Calculated properties

[PBEsol] Cs4Au3Ag (Pmm2): formation energy = -0.15 eV/atom